With HSE06 + SOC, we obtain for In0.6875Al0.3125As/In0.625Ga0.375As0.8125Sb0.1875 on In0.6875Al0.3125As(001) a conduction band discontinuity ΔE_c (positive if higher in In0.625Ga0.375As0.8125Sb0.1875) of -0.292 eV, a valence band discontinuity ΔE_v (positive if higher in In0.6875Al0.3125As) of -0.381 eV, a calculated band gap E_g of In0.6875Al0.3125As of 0.980 eV and a calculated band gap E_g of In0.625Ga0.375As0.8125Sb0.1875 of 0.307 eV.